Calculated properties

| Crystal | System | Functional | Mean bond length around Be [angstrom] |
|---|---|---|---|
| Be-Zr co-doped wurtzite AlN with 12.5% Be and 12.5% Zr on the cation sites | 0 GPa, Al₃₆Be₆Zr₆N₄₈ quasirandom supercell, single configuration | r2SCAN+rVV10 | 1.816 |